PBEsol predicts that Te-site Bi (Bi_Te) in Se3TeW2 (space group #156) (on 1 of 4 sublattice sites) (remark: doubtful: it includes the strain energy of another functional's geometry) has a substitution energy of 1.50 eV.
PBE predicts that Sn-site Sb (Sb_Sn) in Cu2S4SnZn (space group #82) (on 1 of 4 sublattice sites) (remark: doubtful: it includes the strain energy of another functional's geometry) has a substitution energy of 1.15 eV.
MACE-MPA-0+D3(BJ) (machine-learned potential) predicts that Mo-site Sc (Sc_Mo) (site 2 of 3) in Mo3S8W (space group #25) (on 1 of 6 sublattice sites) has a substitution energy of -0.21 eV.
r²SCAN predicts that In substituting for Au (next to 6 Ga and 3 Zn) in AuZnGa (space group P31m) (1 in 9) has a substitution energy of 1.37 eV.
r²SCAN predicts that Pb substituting for Li in ferroelectric LiTaO3 (space group R3c) (1 in 8) has a substitution energy of 5.29 eV.
PET-MAD-S 1.6 (machine-learned potential) predicts that Li-site Cd (Cd_Li) (site 2 of 6) in Li3Mg2 (space group #156) (on 1 of 24 sublattice sites) has a substitution energy of -0.69 eV.
revPBE predicts that Ru-site Zn (Zn_Ru) in Al2CoRu (space group #225) (on 1 of 8 sublattice sites) (remark: doubtful: it includes the strain energy of another functional's geometry) has a substitution energy of 1.00 eV.
WC gives Cd-site Ga (Ga_Cd) in CdS (space group #139) (+3% biaxial strain in the (001) plane, 1/16 doping) (remark: doubtful: it includes the strain energy of another functional's geometry) a substitution energy of 0.01 eV.
PBE gives Mn-site Ga (Ga_Mn) in wolframite-type MnMoO4 (on 1 of 4 sublattice sites) (remark: not the ground state; doubtful: it includes the strain energy of another functional's geometry) a substitution energy of 0.35 eV.
LDA predicts that O substituting for F (next to 1 Hg) in Cs2HgF4 (space group I4/mmm) (under -1.5% of biaxial strain in the (001) plane (on the ordered crystal's own axes), 1 in 20) has a substitution energy of 3.61 eV.
r²SCAN predicts that As-site Si (Si_As) (site 2 of 2) in As3PTa4 (space group #5) (on 1 of 12 sublattice sites) (remark: doubtful) has a substitution energy of 0.92 eV.
PBEsol predicts that Zn substituting for Li in Li2O (space group Fm-3m) (1 in 16) has a substitution energy of 4.00 eV.